Calculated properties

With r²SCAN, we obtain for an isolated Cr impurity in α-Ti a solution energy of Cr on the Ti site of 0.62 eV, a heat of solution of chromium on the titanium sublattice at the solubility limit of 0.62 eV and a volume change per Cr atom substituting for Ti of -2.0 Å3.